DFT results

1. hydroxylated (-111)-oriented monoclinic HfO<sub>2</sub> surface with 2.3 × 10¹⁴ terminal and 2.3 × 10¹⁴ bridging OH per cm², band of the Ta-O stretch of O bonded to Hf and Ta (one mode per cell) at the reacting site after the step O-H* + TaCl5 → O-TaCl4* + HCl, 1.3 nm² cell: rev-vdW-DF2 (remark: such values missed their lab check in r2SCAN+rVV10; the product may have lower forms) harmonic wavenumber 781 cm-1